Simulation summary

formula  system  method  remark  result
cleavage of the In–O bond by HCl in water for the InCl₂(H₂O)-OIn(OH)₂(H₂O) cluster model of In₂O₃  3 further explicit waters, etchant at 1 mol/L, its parts already together, a path on which the metal first binds the new group  ωB97M-V/SMD//B3LYP-D4  this method missed its lab check; includes the metal's uptake of water; the metal may hold too few waters; forms with a further bridge, which can be much lower, were left out  Gibbs energy of the reactant complex relative to the separated reactants (25 °C) -83.6 kJ/mol; Gibbs energy of the first transition state relative to the separated reactants (In-Cl forms, 25 °C) -76.8 kJ/mol; Gibbs energy of the intermediate relative to the separated reactants (with the bond whole and a new group other than water on the metal, 25 °C) -109.3 kJ/mol; Gibbs energy of the second transition state relative to the separated reactants (In-O breaks, 25 °C) -67.0 kJ/mol; Gibbs energy of the product complex relative to the separated reactants (25 °C) -74.6 kJ/mol
aqueous cleavage of the Si-Si bond of SiF3-SiH2CH3 (a cluster model of carbon-doped silicon) by water  3 further explicit waters, in pure water, associative path  ωB97M-V/C-PCM//B3LYP-D4  this method missed its lab check  Gibbs energy of the reactant complex relative to the separated reactants (25 °C) 22.9 kJ/mol; Gibbs energy of the first transition state relative to the separated reactants (Si-O forms, 25 °C) 25.6 kJ/mol; Gibbs energy of the first intermediate relative to the separated reactants (adduct, 25 °C) 28.2 kJ/mol; Gibbs energy of the second transition state relative to the separated reactants (Si-O forms, 25 °C) 47.8 kJ/mol; Gibbs energy of the second intermediate relative to the separated reactants (adduct, 25 °C) 44.3 kJ/mol; Gibbs energy of the third transition state relative to the separated reactants (Si-Si breaks and H transfer, 25 °C) 138.5 kJ/mol
the aqueous cleavage of the Si-O bond of Si(C2H5)(CH3)2-OSiH3 (a cluster model of a silylated oxide or low-k film) by HF  3 further explicit waters, etchant at 1 mol/L, direct path with no adduct  ωB97M-V/C-PCM//B3LYP-D4  this method missed its lab check  Gibbs energy of the reactant complex relative to the separated reactants (25 °C) 31.3 kJ/mol; Gibbs energy of the transition state relative to the separated reactants (Si-F forms, Si-O breaks and 4 H transfers, 25 °C) 119.5 kJ/mol; Gibbs energy of the product complex relative to the separated reactants (25 °C) 24.7 kJ/mol
H₂PO₄⁻ attack on a Hf(OH)₃-OHf(OH)₃ cluster representing HfO₂ with Hf–O bond rupture in aqueous medium  3 further explicit waters, etchant at 1 mol/L, a path on which the metal first binds the new group  PBE0-D3(BJ)/SMD//B3LYP-D4  this method missed its lab check; includes the metal's uptake of water; the metal may hold too few waters; forms with a further bridge, which can be much lower, were left out  Gibbs energy of the reactant complex relative to the separated reactants (25 °C) -77.8 kJ/mol; Gibbs energy of the first transition state relative to the separated reactants (Hf-O forms, 25 °C) -69.3 kJ/mol; Gibbs energy of the intermediate relative to the separated reactants (with the bond whole and a new group other than water on the metal, 25 °C) -117.7 kJ/mol; Gibbs energy of the second transition state relative to the separated reactants (Hf-O breaks and H transfer, 25 °C) -79.9 kJ/mol; Gibbs energy of the product complex relative to the separated reactants (25 °C) -89.0 kJ/mol